{"formula": "rhombohedral Pb₄GeS₂Se₃", "sg": "R3m, no. 160", "xc": "PET-OMat-S (machine-learned potential)", "remark": "without LO-TO splitting", "top zone-centre optical mode [cm⁻¹]": 220}
{"formula": "triclinic C₂₈H₂₄N₂O₄S₄", "sg": "P-1, no. 2", "case": "at a pressure of 1.5 GPa", "xc": "r²SCAN+D3(BJ)", "remark": "without LO-TO splitting", "top zone-centre optical mode [cm⁻¹]": 3243}
{"formula": "trigonal ZnPt₂Ge₂", "sg": "P-3m1, no. 164", "xc": "PET-OMat-S (machine-learned potential)", "remark": "without LO-TO splitting", "top zone-centre optical mode [cm⁻¹]": 201}
{"formula": "cubic HoLiRb₂F₆", "sg": "Fm-3m, no. 225", "xc": "SevenNet-l3i5 (machine-learned potential)", "remark": "without LO-TO splitting", "top zone-centre optical mode [cm⁻¹]": 466}
{"formula": "tetragonal Ni₂TaIn", "sg": "P4/mmm, no. 123", "xc": "PBEsol", "remark": "without LO-TO splitting", "top zone-centre optical mode [cm⁻¹]": 212}
{"formula": "tetragonal NiAg₂SiTe₄", "sg": "I-42m, no. 121", "xc": "MACE-MPA-0 (machine-learned potential)", "remark": "without LO-TO splitting", "top zone-centre optical mode [cm⁻¹]": 275}
{"formula": "Nb2Rh2TlSb", "sg": "I-42d", "xc": "PBEsol", "remark": "without LO-TO splitting", "top zone-centre optical mode [cm⁻¹]": 239}
{"formula": "CaPt2AlSi", "sg": "P4/nmm", "xc": "PBEsol", "remark": "without LO-TO splitting", "top zone-centre optical mode [cm⁻¹]": 367}
{"formula": "trigonal CrBaPO₆", "sg": "P312, no. 149", "xc": "MACE-MPA-0 (machine-learned potential)", "remark": "without LO-TO splitting", "top zone-centre optical mode [cm⁻¹]": 710}
{"formula": "rhombohedral CuPtZr₃Hf₃", "sg": "R3, no. 146", "xc": "PET-OMat-S (machine-learned potential)", "remark": "without LO-TO splitting", "top zone-centre optical mode [cm⁻¹]": 222}
{"formula": "orthorhombic Pd₅Ni₅Fe₂", "sg": "Pmm2, no. 25", "case": "ordered Pmm2 structure with 67% unlike-atom pairs", "xc": "PET-OMat-S (machine-learned potential)", "remark": "without LO-TO splitting", "top zone-centre optical mode [cm⁻¹]": 253}
{"formula": "tetragonal Ni₉PdCo₂", "sg": "P4/mmm, no. 123", "xc": "SevenNet-0 (machine-learned potential)", "remark": "without LO-TO splitting", "top zone-centre optical mode [cm⁻¹]": 287}
{"formula": "tetragonal Al₄Fe₃Mn", "sg": "P4/mmm, no. 123", "xc": "LDA", "remark": "without LO-TO splitting", "top zone-centre optical mode [cm⁻¹]": 363}
{"formula": "tetragonal CuIr₃Hf₂Si₄", "sg": "P-4m2, no. 115", "xc": "PBEsol", "remark": "without LO-TO splitting", "top zone-centre optical mode [cm⁻¹]": 447}
{"formula": "Ta4Mo3", "sg": "C2/m", "xc": "EAM (force field)", "remark": "without LO-TO splitting", "top zone-centre optical mode [cm⁻¹]": 222}
{"formula": "monoclinic C₂H₄N₄", "sg": "P2₁/c, no. 14", "case": "at a pressure of 1 GPa", "xc": "rVV10", "remark": "without LO-TO splitting", "top zone-centre optical mode [cm⁻¹]": 3226}